## Pd2CrTe6 in C2/m
r2SCAN+rVV10 results
mean Bader effective charge Q_B of Pd: -0.16 e
mean Bader effective charge Q_B of Cr: 0.97 e
mean Bader effective charge Q_B of Te: -0.11 e

## HfNb3Cr8 in P3m1
DFT (r2SCAN) results
mean Bader effective charge Q_B of Hf: 1.33 e
mean Bader effective charge Q_B of Nb: 0.74 e
mean Bader effective charge Q_B of Cr: -0.44 e

## MoFe3Pt4 in Pmma
DFT (r2SCAN) results
mean Bader effective charge Q_B of Mo: 1.02 e
mean Bader effective charge Q_B of Fe: 0.74 e
mean Bader effective charge Q_B of Pt: -0.81 e

## La2Pd5 in Cccm
DFT (r2SCAN) results
mean Bader effective charge Q_B of La: 1.45 e
mean Bader effective charge Q_B of Pd: -0.58 e

## C7H7Cl2CuN7 in P-1
r2SCAN+rVV10 results
mean Bader effective charge Q_B of Cu: 1.08 e
mean Bader effective charge Q_B of C: 0.23 e
mean Bader effective charge Q_B of N: -0.32 e
mean Bader effective charge Q_B of H: 0.12 e
mean Bader effective charge Q_B of Cl: -0.66 e

## Sr4Si23 in Pm-3n
DFT (r2SCAN) results
mean Bader effective charge Q_B of Sr: 1.41 e
mean Bader effective charge Q_B of Si: -0.24 e

## ZnGa9Al2 in P4/mmm
DFT (r2SCAN) results
mean Bader effective charge Q_B of Zn: -0.11 e
mean Bader effective charge Q_B of Ga: -0.12 e
mean Bader effective charge Q_B of Al: 0.61 e

## BaTiTeO6 in P-31c
DFT (r2SCAN) results
mean Bader effective charge Q_B of Ba: 1.72 e
mean Bader effective charge Q_B of Ti: 2.35 e
mean Bader effective charge Q_B of Te: 3.42 e
mean Bader effective charge Q_B of O: -1.25 e

## C13H20BrNO4 in P-1
r2SCAN+rVV10 results
mean Bader effective charge Q_B of C: 0.38 e
mean Bader effective charge Q_B of H: 0.07 e
mean Bader effective charge Q_B of O: -1.20 e
mean Bader effective charge Q_B of N: -1.25 e
mean Bader effective charge Q_B of Br: -0.21 e

## WSb2O6 in P-1
DFT (r2SCAN) results
mean Bader effective charge Q_B of W: 3.14 e
mean Bader effective charge Q_B of Sb: 2.03 e
mean Bader effective charge Q_B of O: -1.20 e

## C12H10O2S2 in P21/c
r2SCAN+rVV10 results
mean Bader effective charge Q_B of C: 0.07 e
mean Bader effective charge Q_B of H: 0.09 e
mean Bader effective charge Q_B of O: -1.20 e
mean Bader effective charge Q_B of S: 0.33 e

## SrGa4 in I4/mmm
DFT (r2SCAN) results
mean Bader effective charge Q_B of Sr: 1.38 e
mean Bader effective charge Q_B of Ga: -0.34 e

## Zn6GaAl5 in Cmmm
DFT (r2SCAN) results
mean Bader effective charge Q_B of Zn: -0.35 e
mean Bader effective charge Q_B of Ga: -0.42 e
mean Bader effective charge Q_B of Al: 0.51 e

## Mn2PtI8 in C2/m
r2SCAN+U+rVV10 results
mean Bader effective charge Q_B of Mn: 1.16 e
mean Bader effective charge Q_B of Pt: 0.10 e
mean Bader effective charge Q_B of I: -0.30 e

## Ag3Ga3SiSe8 in P-4
r2SCAN+rVV10 results
mean Bader effective charge Q_B of Ag: 0.34 e
mean Bader effective charge Q_B of Ga: 1.09 e
mean Bader effective charge Q_B of Si: 2.19 e
mean Bader effective charge Q_B of Se: -0.81 e

## TlPb2YBr8 in P2/m
r2SCAN+rVV10 results
mean Bader effective charge Q_B of Tl: 0.70 e
mean Bader effective charge Q_B of Pb: 1.23 e
mean Bader effective charge Q_B of Y: 2.10 e
mean Bader effective charge Q_B of Br: -0.66 e

## Cs2LiSrCl5 in Cmc21
r2SCAN+rVV10 results
mean Bader effective charge Q_B of Cs: 0.86 e
mean Bader effective charge Q_B of Li: 0.90 e
mean Bader effective charge Q_B of Sr: 1.62 e
mean Bader effective charge Q_B of Cl: -0.85 e

## BiMn2Se4 in Cmcm
DFT (r2SCAN) results
mean Bader effective charge Q_B of Bi: 1.17 e
mean Bader effective charge Q_B of Mn: 1.20 e
mean Bader effective charge Q_B of Se: -0.89 e

## Ba4ZnIn2 in I4/mmm
DFT (r2SCAN) results
mean Bader effective charge Q_B of Ba: 1.04 e
mean Bader effective charge Q_B of Zn: -1.17 e
mean Bader effective charge Q_B of In: -1.50 e

## C9H18Cl4N3O2P3 in P-1
r2SCAN+rVV10 results
mean Bader effective charge Q_B of C: 0.10 e
mean Bader effective charge Q_B of H: 0.02 e
mean Bader effective charge Q_B of P: 3.48 e
mean Bader effective charge Q_B of O: -1.37 e
mean Bader effective charge Q_B of N: -2.13 e
mean Bader effective charge Q_B of Cl: -0.63 e

## Sn3Se4 in C2/m
r2SCAN+rVV10 results
mean Bader effective charge Q_B of Sn: 1.04 e
mean Bader effective charge Q_B of Se: -0.78 e

## Fe5Pd in Cmmm
DFT (r2SCAN) results
mean Bader effective charge Q_B of Fe: 0.16 e
mean Bader effective charge Q_B of Pd: -0.81 e

## Ca2Au3GaAl4 in P-4m2
DFT (r2SCAN) results
mean Bader effective charge Q_B of Ca: 1.42 e
mean Bader effective charge Q_B of Au: -2.66 e
mean Bader effective charge Q_B of Ga: -0.94 e
mean Bader effective charge Q_B of Al: 1.52 e

## KLiTiTe3 in P21/m
r2SCAN+rVV10 results
mean Bader effective charge Q_B of K: 0.80 e
mean Bader effective charge Q_B of Li: 0.86 e
mean Bader effective charge Q_B of Ti: 1.55 e
mean Bader effective charge Q_B of Te: -1.07 e